VCrCo2Si2 (vanadium chromium cobalt silicide) [#26] by r2SCAN => largest atomic magnetic moment 2.65 Bohr magnetons, Js 0.00 T
intermetallic Nb2Fe [#63] by r2SCAN (remark: the magnetic order is undecided) => largest atomic magnetic moment 2.06 Bohr magnetons, Js 0.00 T, magnitude of the spin polarisation of the Fermi-level density of states 0.00 %, FM stabilisation energy against the most favourable competing order 0.0 meV per magnetic atom